Calculated properties

cubic Mo (molybdenum) (Im-3m), interstitial O paired with Al substituting for Mo, 108-atom host supercell by r2SCAN (remark: not checked against measurements; the interaction reaches far, so further shells and periodic images may matter) -> binding energy of the lowest-energy configuration found (positive = attractive) 1.092 eV
a-In–Ga–Zn–O with cation ratio In:Ga:Zn = 2:1:3, In atom (neighbours O at 2.05, 2.09, 2.16, 2.32 and 2.39 Å; nearest metal Zn at 2.77 Å; 2.05 Å from the defect) at an O vacancy (charge +1; the missing O was bonded to 3 In and 1 Zn; nearest metals Zn at 1.9 Å, In at 2.1 Å, In at 2.6 Å, In at 2.6 Å and In at 3.2 Å) by HSE06 on r2SCAN geometries (remark: not checked against measurements; a learned potential made the glass; it may ionize in a larger cell; this method's Ga and In couplings were 30 to 70% too small in two measured radicals; the isotropic part lacks core polarization; this form is never the stable one in HSE06) -> Fermi contact term for ¹¹⁵In 1392 MHz, weakest principal hyperfine coupling to the indium-115 nucleus 1307 MHz, principal value of A(¹¹⁵In) with the second-largest magnitude 1313 MHz, A_max(¹¹⁵In) (hyperfine principal value of largest magnitude) 1555 MHz
gaseous Ni(OAc)2⁺, doublet, cation of: bis(acetato)nickel by ωB97X-D3(BJ) -> Ni(center)–O(ligand) distance 1.853 Å, minimum bond angle θ(O–Ni–O) 70 deg, largest angle subtended at Ni by two O atoms 180 deg
bare W(110) slab, tetrakis(ethylmethylamido)hafnium adsorbed on a full inhibitor layer of acetylacetone (enol) (bound by Hacac → C5H7O2* + ½ H2; 2.7 per nm²), 1.48 nm² periodic slab, gas held at 10 Pa by transition-state theory on rev-vdW-DF2//r2SCAN+rVV10 (remark: not checked against measurements; with estimated vibrations) -> log₁₀ of the equilibrium fractional surface coverage of the undissociated molecule at 250 °C, reactions excluded -10.3
tetragonal-phase (P4mm) PbTiO3(001) with RuO2-terminated SrRuO3(001) top and bottom contacts shorted together, 17 cation planes thick, ending in PbO, cubic perovskite SrRuO3 strained to fit the film, abrupt single-domain model, with Ba in place of all the outermost cations at its top interface, polarized away from the top interface, planes counted from the interface that the polarization points away from by r2SCAN+rVV10 (remark: not checked against measurements) -> plane-resolved DOS at E = E_F in cation plane no. 1 0.022 per eV per cation, plane-resolved DOS at E = E_F in cation plane no. 2 0.0048 per eV per cation, plane-resolved DOS at E = E_F in cation plane no. 3 0.00072 per eV per cation, plane-resolved DOS at E = E_F in cation plane no. 4 0.00010 per eV per cation, plane-resolved DOS at E = E_F in cation plane no. 5 3.2e-05 per eV per cation, plane-resolved DOS at E = E_F in cation plane no. 6 5e-06 per eV per cation
bilayer of α-In2Se3-type In2S3 (fourfold side down) on α-In2Se3-type In2S3 (fourfold side up) in AcBbA BaAcB stacking, site order: bottom to top, uppercase = anion by LDA (remark: not checked against measurements; a layer's own planes slip at some shifts, so it may keep its form only by symmetry) -> valence band edge referenced to the upper vacuum level -7.170 eV, conduction-band minimum (CBM) measured from the upper-surface vacuum level -6.239 eV
cubic TiBr4 (titanium tetrabromide) (Pa-3) by r2SCAN+rVV10//rev-vdW-DF2 (remark: not checked against measurements) -> Gibbs free energy of formation at 200 °C from solid Ti and Br2 gas at 1 bar (harmonic approximation) -1.297 eV per atom, Gibbs free energy of formation at 300 °C from solid Ti and Br2 gas at 1 bar (harmonic approximation) -1.242 eV per atom, Gibbs free energy of formation at 400 °C from solid Ti and Br2 gas at 1 bar (harmonic approximation) -1.188 eV per atom
a-In–Ga–Zn–O with cation ratio In:Ga:Zn = 4:2:3, O atom (of a hydroxyl; neighbours Ga at 1.95 Å (which has 3 O), Zn at 2.26 Å (4 O), In at 2.35 Å (5 O); H at 1.022 Å; 1.02 Å from the defect) at interstitial H (charge -1; as a hydroxyl; nearest metals Zn at 2.3 Å, Ga at 2.3 Å, Zn at 2.6 Å, Zn at 2.7 Å and In at 2.7 Å) by LAK ΔSCF on r2SCAN geometries (remark: a learned potential made the glass; metals trap two of the electrons, and in HSE06 such forms are almost never as stable as charge +1; without the cell's charged background, about 0.2 eV higher per unit of positive charge) -> O 1s BE shift vs. mean O BE of the defect-free film 0.76 eV
Cu(111) (clean surface), Mo atom (bonded to O and 4 Cl, and to Cu of the surface) of intact adsorbed MoOCl4, surface coverage 1.14 nm⁻² by r2SCAN on r2SCAN+rVV10 geometries (remark: at best metastable, as a reacted form is lower) -> initial-state Bader charge of Mo (no core hole) 1.91 e, final-state Bader charge of Mo, including the core-hole charge 1.60 e, ΔN_Bader of the adsorbate (core-hole state minus ground state, overestimates charge transfer) 0.97
amorphous InGaZnO4 of low density (5.24 g/cm³), Ga atom (bonded to 5 O; 2.85 Å from the defect) at an O vacancy holding two H (charge +2; as one H on metal and a hydroxyl; the missing O was bonded to 2 Ga and 2 Zn; nearest metals Ga at 1.8 Å, Ga at 1.9 Å, Zn at 2.6 Å, Zn at 3.4 Å and Zn at 3.6 Å) by LAK on r2SCAN geometries (remark: such values missed their lab check; a learned potential made the glass; includes a lasting rearrangement of the glass; the sign means little, as η is near 1) -> gallium-71 quadrupolar coupling C_Q 21.6 MHz
gaseous SbOBr3, name: tribromooxoantimony by binary-encounter-Bethe (BEB) theory on Hartree-Fock orbitals with an ωB97M-V threshold (remark: not checked against measurements) -> σ_max (total electron-impact ionization) 16.3 Å², electron energy at which the ionization cross section peaks 68 eV
cubic GaAs (gallium arsenide) (F-43m), Be_Ga at the Ga core of the 90° Shockley partial dislocation, Burgers vector 1/6⟨112⟩, line along ⟨110⟩, glide plane (111), core structure: glide set, with the double-period reconstruction, one defect per 16.0 Å of line by r2SCAN -> d_NN(Be) at the dislocation core, q = +1 2.19 Å, Löwdin charge on Be at the dislocation core in charge state +1 1.34 e, distance r from the core center, most stable site, charge state +1 3.5 Å, excess Voronoi cell volume in the defect-free core at its preferred segregation site (charge state +1) 3.8 %
La–Tl pair (neutral atoms, isolated), zero of energy at infinitely separated atoms, lowest electronic state obtained by scalar-relativistic MP2 (remark: not checked against measurements) -> potential energy of interaction with the atoms 1.1 Å apart 239.9 eV
Na–Tl pair (neutral atoms, isolated), CM-frame energies, classical scattering off the repulsive wall of the lowest electronic state found by scalar-relativistic LDA (remark: not checked against measurements) -> σ_MT(E = 100 eV) 3.90 Å², σ_MT(E = 300 eV) 2.35 Å², σ_MT(E = 1000 eV) 1.20 Å², σ_MT(E = 3000 eV) 0.597 Å²
otherwise H-passivated Si(110) surface, reaction SnCl2(g) → SnCl2* (addition to dangling bonds; the Sn atom bridges the two sites) at two bonded surface atoms (bare Si and bare Si), slab model with a 1.25 nm² lateral cell by HSE06-D3(BJ)//r2SCAN+rVV10 with a CCSD(T) cluster correction (remark: r2SCAN+rVV10 missed its lab check on barriers; a barrierless path may exist; a lower path may exist) -> transition-state energy relative to the adsorbed state 0.22 eV, saddle-point energy relative to the separated reactants -0.77 eV, reverse reaction barrier 0.41 eV
amorphous TiO2 with 4.1 OH per nm², reaction O-[C5H13O2Si]* + MoO2Cl2 → O-MoOCl2(O[C5H13O2Si])* at a full inhibitor layer of trimethoxy(propyl)silane (bound by Si(nPr)(OMe)3 + H* → SiC5H13O2* + CH4O; 2.0 per nm²), less one molecule per cell,, 1.46 nm² cell, gas at 10 Pa by transition-state theory on r2SCAN+rVV10 (remark: not checked against measurements; from a constrained structure, not a true saddle; one patch of a glass that a learned potential made; with estimated vibrations) -> log10 of the pre-exponential factor for the reaction from the adsorbed state in s⁻¹ at 400 °C 13.2, log10 k_fwd (k_fwd in s⁻¹, adsorbed reactant) at 400 °C 5.0
hydrolytic cleavage of the gallium–phosphorus bond of the GaP model compound Ga(OH)2(H2O)-PH2 by H3O⁺ in aqueous acid, 1 M etchant, +3 explicit H2O, hydrolytic cleavage by DLPNO-CCSD(T)/CBS//B3LYP-D4 plus ωB97M-V/SMD solvation (remark: this method missed its lab check; the change with temperature is unreliable; the metal has fewer neighbors than in many solids, so may react far more easily than its film; the metal may hold too few waters; ωB97M-V's barriers on metals are below measured ones) -> per-bond log10 TST rate (rate in s⁻¹) for 1 M etchant at T = 80 °C 2.6, per-bond log10 TST rate (rate in s⁻¹) for 1 M etchant at T = 160 °C 2.5
clean (100) surface of TiN, reaction RuO4 → RuO3* + O* at a full inhibitor layer of thiophene (bound by thiophene → C4H3S* + ½ H2; 3.9 per nm²), less one molecule per cell,, 1.78 nm² of surface per supercell by rev-vdW-DF2//r2SCAN+rVV10 (remark: not checked against measurements; its electronic state is in doubt; other bonds change too) -> adsorbed-product state energy with respect to the isolated reactants -5.59 eV
weberite-type Ag2Te2O7, crystal structure from r2SCAN, cell edges a, c, b in order of increasing length by PBEsol (remark: it has a gap, or nearly one, in some functional, so may be no metal) -> areal ballistic conductance for transport normal to the (111) plane 0.0560 ×10¹⁵ S/m²
amorphous InZnO_x (In/Zn = 1/2), O atom (bonded to 1 In and 3 Zn; 2.83 Å from the defect) at an O vacancy holding one H (charge +1; as H on metal; the missing O was bonded to 2 In and 2 Zn; nearest metals Zn at 2.0 Å, Zn at 2.1 Å, In at 2.1 Å, In at 2.4 Å and Zn at 3.4 Å) by HSE06 on r2SCAN geometries (remark: such values missed their lab check; a learned potential made the glass) -> nuclear quadrupole coupling constant C_Q of ¹⁷O -4.42 MHz
reaction CH* → C* + H* on Si/Ti-terminated C54-TiSi2(131) (axes a < b < c) by optB88-vdW//rev-vdW-DF2 (remark: not checked against measurements; the surface itself rearranges) -> reaction energy relative to isolated adsorbed species, without coadsorbate interactions 0.70 eV
amorphous In-Ga oxide (In:Ga = 1:1), Ga atom (bonded to 4 O; 3.79 Å from the defect) at an O vacancy (charge +2; the missing O was bonded to 3 In and 1 Ga; nearest metals In at 2.2 Å, Ga at 2.3 Å, In at 2.5 Å, In at 2.6 Å and Ga at 3.8 Å) by LAK on r2SCAN geometries (remark: such values missed their lab check; a learned potential made the glass) -> gallium-71 quadrupolar coupling C_Q -24.1 MHz
hydroxyl-terminated monoclinic HfO2(-111) with 2.3 terminal and 2.3 bridged OH per nm², band of the symmetric Mo-O stretch of O bonded to Hf and Mo (mixed with the skeletal bend at Hf bonded to seven O; one mode per cell) at the reacting site after the step O-H* + MoO2Cl2 → O-MoO2Cl* + HCl, computational cell 1.3 nm² in area by rev-vdW-DF2 (remark: not checked against measurements; the product may have lower forms) -> infrared intensity I_⊥ (per cell, field perpendicular to the surface plane) 56 km/mol
gas-phase dissociation PH(iPr) → PH + iPr by B2GP-PLYP-D3(BJ)//ωB97X-D3(BJ) (remark: not checked against measurements) -> bond cleavage energy at 0 K 2.60 eV